Calculated properties

Task: estimate the r2SCAN result for Ge_Al at a c-type screw threading dislocation in AlN [P6₃mc] (Burgers vector b = [0001], ξ ∥ [0001], most stable core structure found, defect spacing of 10.0 Å along the dislocation line).
Answer: Ge nearest-neighbour distance at the dislocation core (q = +1) 1.79 Å, Löwdin atomic charge of Ge at the dislocation core (defect charge state +1) 1.26 e, distance from the dislocation core center to the most stable site, q = +1 2.5 Å and excess Voronoi cell volume in the defect-free core at its preferred segregation site (charge state +1) -2.9 %